r2SCAN meta-GGA predicts that an O atom (bonded to 2 Ga and 1 Zn; 3.53 Å from the defect) at interstitial H (charge -1; as H on metal; nearest metals Zn at 1.6 Å, Ga at 1.7 Å, Zn at 3.0 Å, Zn at 3.2 Å and Ga at 3.3 Å) in amorphous InGaZnO4 (remark: not checked against measurements; a learned potential made the glass; usually not the lowest form at this charge; without the cell's charged background, about 0.2 eV higher per unit of positive charge; with the core hole its sign may differ) has an O 1s binding energy shift without final-state effects, relative to the O average in the defect-free film of -0.07 eV and an initial-state contribution to the O 1s binding energy shift, referenced to the same atom with no defect present of 0.01 eV.